{"formula": "V_O–2F complex near the HfO2/Ge(001) interface", "case": "0.4 Å deep in a-HfO2 from interface 1 (top (001) surface of Ge)", "xc": "DFT (r2SCAN)", "remark": "one site in one model; includes a wider rearrangement of the stack; not checked against measurements", "binding energy (positive if bound) relative to 2 separate atoms of interstitial F 3.4 Å into the amorphous HfO2 (Fermi level at the VBM of Ge) [eV]": 4.10, "binding energy (positive if bound) relative to 2 separate atoms of interstitial F 3.4 Å into the amorphous HfO2 (Fermi level at mid-gap of Ge) [eV]": 3.83, "binding energy (positive if bound) relative to 2 separate atoms of interstitial F 3.4 Å into the amorphous HfO2 (Fermi level at the CBM of Ge) [eV]": 3.57}